DFT results

substitutional nitrogen impurity (N_O) in an amorphous oxide of In and Ga in the atomic ratio 2:1, O site originally coordinated by four In atoms at 2.08, 2.14, 2.15 and 2.40 Å | HISS (remark: a learned potential made the glass; not checked against measurements, and a related check on crystals missed; a single hole may be bound too weakly; one site in one model) | trap depth E_c − E_t (0/+): 1.94 eV | trap depth E_c − E_t (-/0): 0.87 eV | trap level E_t − E_v (0/+): 1.55 eV | trap level E_t − E_v (-/0): 2.62 eV
H interstitial in low-density amorphous InGaZnO4 (4.75 g/cm³), S5 (168-atom structural model) | DFT-r2SCAN (remark: a learned potential made the glass; not checked against measurements; the RPA puts such levels lower in energy) | charge transition level ε(+1/-1) below the CBM using the lowest-energy site of each charge state (-1 state restricted to the hydride): -0.60 eV | energy of the conduction band minimum relative to the (+1/-1) transition level, between each charge state's most favourable site: -0.55 eV
vacant O site in amorphous In–Ga–Zn oxide (In:Ga:Zn = 1:3:2), averaged across samples | HSE06 (relaxed in HSE06) (remark: a learned potential made the glass; not checked against measurements; the RPA puts such levels lower in energy) | energy of the conduction band minimum relative to the (+2/0) transition level, between each charge state's most favourable site: 0.15 eV
nitrogen substituting for oxygen in amorphous indium gallium zinc oxide (In:Ga:Zn = 4:1:1), O site originally coordinated by four In atoms at 2.12, 2.15, 2.17 and 2.20 Å | DD-PBE0 (remark: a learned potential made the glass; not checked against measurements, and a related check on crystals missed; one site in one model) | trap depth E_c − E_t (-/+): 0.96 eV | trap level E_t − E_v (-/+): 1.90 eV